Calculations on Tl2Mn3Cl8 [#166] with r2SCAN+U+rVV10 yield a cell volume per atom of 27.4 Å³ per atom.
Calculations on Ni7O8 [Fm-3m] (transition: Néel) with r²SCAN yield a magnetic disordering energy of 87 meV per spin, a local magnetic moment size in the magnetically disordered state relative to the ordered state of 103 % and a pressure change on spin disordering of 1.4 GPa.